Simulation summary

At the DFT-r2SCAN level, a 2D form of GeTiTe3 shows an electronic DOS in a window of about ±0.4 eV centered on the Fermi energy of 0.427 states/eV per atom, a spin polarisation near the Fermi level of 83.58 % and a maximum local spin moment of 0.942 μB.